Computed values

| Crystal | System | Functional | Remark | ¹⁷O a_iso [MHz] | ¹⁷O hyperfine tensor eigenvalue closest to zero [MHz] | Intermediate-magnitude ¹⁷O A-tensor principal component [MHz] | Oxygen-17 principal hyperfine parameter A of largest magnitude [MHz] |
|---|---|---|---|---|---|---|---|
| a-InZnO (In:Zn = 1:5) | O atom (neighbours Zn at 1.95 Å (which has 4 O), Zn at 1.96 Å (4 O), Zn at 1.96 Å (3 O), Zn at 2.08 Å (4 O); 2.51 Å from the defect) at interstitial H (charge 0; as H on metal; nearest metals Zn at 1.7 Å, Zn at 1.7 Å, Zn at 2.4 Å, Zn at 2.7 Å and Zn at 2.8 Å) | r2SCAN | a learned potential made the glass; this form is never the stable one in HSE06 | -18.9 | -6.8 | -7.0 | -42.9 |
| amorphous InGaZnO₄ cooled from the melt at 3 K/ps | O atom (neighbours Ga at 1.80 Å (which has 3 O), Ga at 1.87 Å (4 O), In at 2.37 Å (5 O); 2.24 Å from the defect) at an O vacancy (charge +1; the missing O was bonded to 2 In, 1 Ga and 1 Zn; nearest metals Ga at 1.6 Å, Zn at 2.0 Å, In at 2.1 Å, In at 2.5 Å and Zn at 3.3 Å) | LAK on r2SCAN geometries | not checked against measurements; a learned potential made the glass; this form is never the stable one in HSE06 | -39.7 | -28.1 | -28.3 | -62.8 |
| a-InGaO (In:Ga = 1:5) | O atom (neighbours Ga at 1.86 Å (which has 3 O), Ga at 1.90 Å (4 O), Ga at 1.92 Å (4 O); 2.14 Å from the defect) at an O vacancy (charge +1; the missing O was bonded to 1 In and 2 Ga; nearest metals Ga at 1.7 Å, In at 1.9 Å, Ga at 2.3 Å, Ga at 3.2 Å and Ga at 3.4 Å) | HSE06 on r2SCAN geometries | not checked against measurements; a learned potential made the glass; this form is never the stable one in HSE06 | -69.1 | -57.3 | -57.9 | -92.1 |
| In-Ga-Zn oxide (amorphous, 1:1:2 metal atomic ratio) | O atom (neighbours Ga at 1.82 Å (which has 4 O), Ga at 1.85 Å (3 O), Zn at 1.97 Å (4 O); 3.39 Å from the defect) at an O vacancy (charge +1; the missing O was bonded to 2 Ga and 1 Zn; nearest metals Ga at 1.9 Å, Zn at 2.6 Å, Ga at 2.9 Å, Zn at 3.1 Å and Zn at 3.2 Å) | HSE06 on r2SCAN geometries | not checked against measurements; a learned potential made the glass; this form is never the stable one in HSE06 | -70.1 | -58.1 | -58.8 | -93.3 |
| amorphous Ga-Zn oxide (Ga:Zn = 2:1) | O atom (neighbours Ga at 1.86 Å (which has 4 O), Ga at 1.86 Å (4 O), Ga at 1.99 Å (4 O); 2.73 Å from the defect) at an O vacancy (charge +1; the missing O was bonded to 2 Ga and 1 Zn; nearest metals Zn at 1.6 Å, Ga at 1.7 Å, Ga at 3.1 Å, Ga at 3.3 Å and Ga at 3.3 Å) | HSE06 on r2SCAN geometries | not checked against measurements; a learned potential made the glass; this form is never the stable one in HSE06 | -118 | -109 | -109 | -138 |
| In-Ga-Zn oxide (amorphous, 2:3:1 metal atomic ratio) | O atom (neighbours Ga at 1.85 Å (which has 4 O), Ga at 1.88 Å (3 O), In at 2.12 Å (5 O); 3.18 Å from the defect) at an O vacancy (charge +1; the missing O was bonded to 2 Ga and 1 Zn; nearest metals Ga at 1.8 Å, Zn at 2.1 Å, Ga at 2.2 Å, Zn at 2.8 Å and Ga at 3.2 Å) | LAK on r2SCAN geometries | not checked against measurements; a learned potential made the glass; it may ionize in a larger cell; this form is never the stable one in HSE06 | -90.0 | -82.0 | -82.0 | -107 |
| amorphous Ga-Zn oxide (Ga:Zn = 1:1) | O atom (neighbours Ga at 1.81 Å (which has 4 O), Zn at 1.99 Å (4 O), Zn at 2.01 Å (3 O); 2.86 Å from the defect) at an O vacancy holding one H (charge 0; as H on metal; the missing O was bonded to 1 Ga and 3 Zn; nearest metals Ga at 1.9 Å, Zn at 2.4 Å, Zn at 2.6 Å, Ga at 2.8 Å and Zn at 2.9 Å) | r2SCAN | not checked against measurements; a learned potential made the glass; this form is never the stable one in HSE06 | -45.1 | -32.1 | -32.2 | -71.2 |
| a-InZnO (In:Zn = 5:1) | O atom (neighbours Zn at 1.98 Å (which has 4 O), In at 2.11 Å (4 O), In at 2.19 Å (4 O), In at 2.31 Å (6 O); 2.42 Å from the defect) at an O vacancy (charge +1; the missing O was bonded to 3 In; nearest metals In at 2.0 Å, In at 2.0 Å, In at 2.3 Å, Zn at 3.4 Å and Zn at 3.5 Å) | LAK on r2SCAN geometries | not checked against measurements; a learned potential made the glass; it may ionize in a larger cell; this form is never the stable one in HSE06 | -102 | -89.0 | -90.0 | -126 |
| a-InZnO (In:Zn = 1:1) | O atom (neighbours Zn at 1.92 Å (which has 4 O), In at 2.20 Å (6 O), In at 2.24 Å (6 O), In at 2.24 Å (6 O); 2.43 Å from the defect) at interstitial H (charge 0; as H on metal; nearest metals Zn at 1.8 Å, Zn at 1.8 Å, In at 3.6 Å, In at 3.6 Å and Zn at 3.6 Å) | r2SCAN | a learned potential made the glass; this form is never the stable one in HSE06 | -42.5 | -25.0 | -25.2 | -77.4 |
| In-Ga-Zn oxide (amorphous, 1:4:1 metal atomic ratio) | O atom (neighbours Ga at 1.83 Å (which has 5 O), Zn at 1.94 Å (4 O), Zn at 2.04 Å (5 O); 2.35 Å from the defect) at an O vacancy holding two H (charge +1; as two H on metals; the missing O was bonded to 3 Ga and 1 Zn; nearest metals Ga at 1.8 Å, Ga at 2.0 Å, Ga at 2.4 Å, Zn at 2.5 Å and Ga at 3.5 Å) | HSE06 on r2SCAN geometries | a learned potential made the glass; the structure isn't a minimum in HSE06; this form is never the stable one in HSE06 | -25.3 | -14.2 | -14.3 | -47.6 |
| amorphous Ga-Zn oxide (Ga:Zn = 1:5) | O atom (neighbours Ga at 1.84 Å (which has 3 O), Ga at 1.85 Å (4 O), Zn at 1.99 Å (4 O), Zn at 2.47 Å (5 O); 2.96 Å from the defect) at an O vacancy (charge +1; the missing O was bonded to 2 Ga and 1 Zn; nearest metals Ga at 1.6 Å, Ga at 1.9 Å, Zn at 2.2 Å, Zn at 3.0 Å and Zn at 3.4 Å) | LAK on r2SCAN geometries | not checked against measurements; a learned potential made the glass; the structure isn't a minimum in HSE06; this form is never the stable one in HSE06 | -28.9 | -18.5 | -19.0 | -49.2 |
| In-Ga-Zn oxide (amorphous, 1:3:6 metal atomic ratio) | O atom (neighbours Ga at 1.86 Å (which has 4 O), Zn at 1.95 Å (4 O), Zn at 2.06 Å (4 O), Zn at 2.25 Å (5 O); 2.39 Å from the defect) at interstitial H (charge 0; as H on metal; nearest metals Zn at 1.8 Å, Ga at 2.8 Å, Zn at 2.9 Å, Zn at 3.0 Å and Zn at 3.2 Å) | LAK on r2SCAN geometries | a learned potential made the glass; the structure isn't a minimum in HSE06; this form is never the stable one in HSE06 | -23.1 | -12.3 | -12.4 | -44.7 |
| In-Ga-Zn oxide (amorphous, 2:1:2 metal atomic ratio) | O atom (neighbours Ga at 1.87 Å (which has 3 O), Zn at 2.01 Å (4 O), In at 2.22 Å (5 O), Ga at 2.23 Å (5 O); 2.87 Å from the defect) at an O vacancy (charge +1; the missing O was bonded to 2 Ga and 1 Zn; nearest metals Ga at 1.7 Å, Zn at 2.0 Å, Ga at 2.3 Å, Zn at 3.0 Å and In at 3.1 Å) | LAK on r2SCAN geometries | not checked against measurements; a learned potential made the glass; it may ionize in a larger cell; this form is never the stable one in HSE06 | -77.7 | -68.8 | -68.8 | -95.6 |
| In-Ga-Zn oxide (amorphous, 4:1:1 metal atomic ratio) | O atom (neighbours Zn at 1.97 Å (which has 4 O), In at 2.09 Å (5 O), In at 2.09 Å (3 O); 3.5 Å from the defect) at an O vacancy holding one H (charge 0; as H on metal; the missing O was bonded to 1 In and 2 Ga; nearest metals In at 1.9 Å, Zn at 2.0 Å, In at 2.4 Å, In at 2.5 Å and Ga at 3.4 Å) | HSE06 on r2SCAN geometries | not checked against measurements; a learned potential made the glass; the structure isn't a minimum in HSE06; this form is never the stable one in HSE06 | -36.1 | -23.9 | -24.2 | -60.2 |
| In-Ga-Zn oxide (amorphous, 5:1:6 metal atomic ratio) | O atom (neighbours Zn at 1.87 Å (which has 3 O), In at 2.11 Å (6 O), In at 2.17 Å (6 O); 3.08 Å from the defect) at an O vacancy (charge +1; the missing O was bonded to 1 In, 1 Ga and 1 Zn; nearest metals Zn at 1.7 Å, Ga at 1.9 Å, In at 2.7 Å, Zn at 3.3 Å and Zn at 3.3 Å) | r2SCAN | not checked against measurements; a learned potential made the glass; it may ionize in a larger cell; this form is never the stable one in HSE06 | -40.5 | -30.5 | -30.7 | -60.4 |
| In-Ga-Zn oxide (amorphous, 3:2:1 metal atomic ratio) | O atom (neighbours In at 2.05 Å (which has 5 O), In at 2.15 Å (5 O), In at 2.16 Å (6 O); 3.01 Å from the defect) at an O vacancy (charge +1; the missing O was bonded to 2 In and 1 Ga; nearest metals In at 1.8 Å, In at 2.1 Å, Ga at 2.3 Å, In at 3.0 Å and Ga at 3.4 Å) | HSE06 on r2SCAN geometries | not checked against measurements; a learned potential made the glass; it may ionize in a larger cell; this form is never the stable one in HSE06 | -51.3 | -45.6 | -45.7 | -62.5 |
| In-Ga-Zn oxide (amorphous, 1:3:2 metal atomic ratio) | O atom (neighbours Ga at 1.83 Å (which has 4 O), Zn at 1.89 Å (4 O), Zn at 1.91 Å (4 O); 2.87 Å from the defect) at an O vacancy (charge +1; the missing O was bonded to 2 Ga and 2 Zn; nearest metals Zn at 1.4 Å, Ga at 1.8 Å, Zn at 2.3 Å, Ga at 2.3 Å and Ga at 3.4 Å) | r2SCAN | not checked against measurements; a learned potential made the glass; this form is never the stable one in HSE06 | -38.1 | -25.7 | -25.8 | -62.8 |
| amorphous Ga₂O₃ | O atom (neighbours Ga at 1.85 Å (which has 4 O), Ga at 1.96 Å (4 O), Ga at 2.07 Å (5 O); 2.6 Å from the defect) at an O vacancy (charge +1; the missing O was bonded to 3 Ga; nearest metals Ga at 1.7 Å, Ga at 2.3 Å, Ga at 3.1 Å, Ga at 3.3 Å and Ga at 3.6 Å) | LAK on r2SCAN geometries | not checked against measurements; a learned potential made the glass; this form is never the stable one in HSE06 | -60.6 | -51.3 | -51.9 | -78.4 |
| amorphous In-Ga-Zn oxide (In:Ga:Zn = 10:1:1) | O atom (neighbours In at 2.17 Å (which has 4 O), In at 2.18 Å (6 O), In at 2.21 Å (6 O), In at 2.39 Å (6 O); 3.0 Å from the defect) at an O vacancy (charge +1; the missing O was bonded to 3 In; nearest metals In at 2.0 Å, In at 2.2 Å, In at 2.3 Å, In at 3.1 Å and In at 3.6 Å) | LAK on r2SCAN geometries | not checked against measurements; a learned potential made the glass; it may ionize in a larger cell; this form is never the stable one in HSE06 | -49.1 | -41.4 | -41.8 | -64.0 |
| amorphous In-Ga-Zn oxide (In:Ga:Zn = 2:2:1) | O atom (neighbours Ga at 1.83 Å (which has 4 O), In at 2.20 Å (6 O), In at 2.27 Å (6 O); H at 2.10 Å; 2.1 Å from the defect) at interstitial H (charge 0; as H on metal; nearest metals In at 2.3 Å, Ga at 2.3 Å, In at 2.4 Å, Ga at 2.4 Å and Ga at 2.9 Å) | HSE06 on r2SCAN geometries | a learned potential made the glass; this form is never the stable one in HSE06 | -61.0 | -40.0 | -41.0 | -101 |
| amorphous In-Zn oxide (In:Zn = 1:2) | O atom (neighbours Zn at 1.98 Å (which has 4 O), Zn at 2.01 Å (4 O), In at 2.15 Å (5 O), In at 2.33 Å (4 O); 3.18 Å from the defect) at an O vacancy (charge +1; the missing O was bonded to 1 In and 3 Zn; nearest metals Zn at 1.9 Å, Zn at 2.5 Å, In at 2.5 Å, Zn at 2.7 Å and Zn at 3.0 Å) | HSE06 on r2SCAN geometries | not checked against measurements; a learned potential made the glass; this form is never the stable one in HSE06 | -89.0 | -70.0 | -70.0 | -126 |
| amorphous In-Ga-Zn oxide (In:Ga:Zn = 3:1:2) | O atom (neighbours Ga at 1.82 Å (which has 4 O), Zn at 2.02 Å (4 O), In at 2.12 Å (5 O); 2.85 Å from the defect) at an O vacancy (charge +1; the missing O was bonded to 1 In, 1 Ga and 2 Zn; nearest metals Zn at 2.1 Å, Zn at 2.1 Å, In at 2.5 Å, Ga at 2.9 Å and Ga at 3.2 Å) | LAK on r2SCAN geometries | not checked against measurements; a learned potential made the glass; it may ionize in a larger cell; this form is never the stable one in HSE06 | -40.7 | -36.0 | -36.1 | -50.1 |
| amorphous In-Ga oxide (In:Ga = 1:1) | O atom (neighbours Ga at 2.00 Å (which has 4 O), Ga at 2.12 Å (5 O), In at 2.21 Å (5 O), In at 2.32 Å (6 O); 2.07 Å from the defect) at an O vacancy (charge +1; the missing O was bonded to 3 In and 1 Ga; nearest metals Ga at 2.1 Å, In at 2.1 Å, In at 2.3 Å, In at 2.5 Å and Ga at 3.3 Å) | r2SCAN | not checked against measurements; a learned potential made the glass; this form is never the stable one in HSE06 | -67.7 | -58.8 | -59.4 | -84.9 |
| a-GaZnO (Ga:Zn = 5:1) | O atom (neighbours Ga at 1.88 Å (which has 4 O), Zn at 2.01 Å (4 O), Ga at 2.05 Å (6 O), Ga at 2.17 Å (4 O); 2.97 Å from the defect) at an O vacancy holding one H (charge 0; as H on metal; the missing O was bonded to 3 Ga and 1 Zn; nearest metals Ga at 1.6 Å, Ga at 1.9 Å, Ga at 2.3 Å, Zn at 2.7 Å and Ga at 3.4 Å) | LAK on r2SCAN geometries | not checked against measurements; a learned potential made the glass; this form is never the stable one in HSE06 | -38.3 | -30.3 | -30.4 | -54.2 |